r²SCAN predicts that CSL Σ5 symmetric tilt grain boundary on (210), tilt axis [001], in fcc Rh (remark: not checked against measurements) has a work of separation of the interface of 4.15 J/m2.
r²SCAN gives the Σ15 (5-12)[11-2] symmetric tilt grain boundary in rock-salt TiN (remark: not checked against measurements) a work of separation of the interface of 2.24 J/m2.
GGA-PBEsol gives the (133) twin boundary in C54 TiSi2 (with a the shortest axis and c the longest) (remark: not checked against measurements) a work of separation of the interface of 3.94 J/m2.
GGA-PBEsol gives the Σ33 (714)[11-2] STGB in CsCl-type RhAl (remark: not checked against measurements) a work of separation of the interface of 3.17 J/m2.